Computed values

We ran HISS on the (010) monoclinic Cu2HfS3 surface [P21/m] (thickness t = 7.3 Å) and found that its electron affinity (EA) is 3.6 eV. When Pd replacing Al (site 3 of 3) in hexagonal WAl5 [P6322] (sublattice concentration 1/30) is calculated with TM (remark: doubtful: the average over energy may be far from the value at the Fermi level itself, and can even change the other way), the DOS near E_F (about ±0.4 eV) is 0.252 states/eV per atom. We ran rVV10 on a neutral S monovacancy (site 2 of 3) in trigonal ordered PtS0.75Te1.25 [P3m1] (supercell size: 36 atoms, reference: pure elements) and found that its formation enthalpy is 1.5 eV. We ran r²SCAN on Cu replacing Pd in cubic SrPd4In [F-43m] (sublattice concentration 1/16) and found that its length of lattice vector a is 7.660 Å, its mean distance between the dopant and its 6 nearest neighbours is 2.594 Å and its relative change in volume per atom is -0.565 %.